compound; symmetry; case; theory; density of states within about 0.2 eV of the Fermi level [states/eV per atom]; spin polarisation near the Fermi level [%]; largest spin moment on one atom [μB]; energy relative to the unstrained cell [meV/atom]; mean in-plane stress, positive in tension [GPa]
MnFePd3Ni3; P-4m2; -2% biaxial strain in the (001) plane; DFT (PBEsol); 0.691; -38.22; 3.617; 8.503; -5.564